DFT results

With DFT (PBEsol), we obtain for strontium gallium tantalate (Sr2GaTaO6) (No. 225) a cell length a of 7.887 Å, a theoretical density of 7.065 g cm⁻³, a nearest-neighbor distance averaged over all atoms of 2.134 Å, a smallest first-neighbour distance of tantalum of 1.974 Å and a longest Ta–X distance (X = first-shell neighbor) of 1.974 Å.